DFT results

Compound, Symmetry, System, Theory, Result, experiment
ZrTiN2, Pmmn, "(0 1 0) surface plane, 4.4 Å thick film", r²SCAN, electronic density of states near the Fermi level (within about 0.2 eV) 0.480 states/eV per atom, -
MgZnO2, R-3m, "neutral Mg-on-Zn antisite defect (Mg_Zn), 28-atom supercell under +2.4% (0001) biaxial strain ({111} of the parent cubic lattice)", PBE0, computed max. energy gap near EF 5.078 eV; computed highest occupied to lowest unoccupied eigenvalue gap 5.078 eV, "Mg0.5Zn0.5O (alloy): band gap 4.5 eV (film, metastable solid solution)"